Computed values

Compound; Case; Theory; Remark; Absorption energy of N relative to NH3(g) − 3/2 H2(g) (negative = exothermic) [eV]; Relative energy vs. surface N [eV]
subsurface N interstitial at the Al-terminated Al3Ti(110) surface; 1.4 N atoms/nm², most stable site up to 2.15 Å deep; RPBE on rescaled rev-vdW-DF2 geometries; the same calculation in rev-vdW-DF2 missed its lab check on pure metals; 0.08; 0.19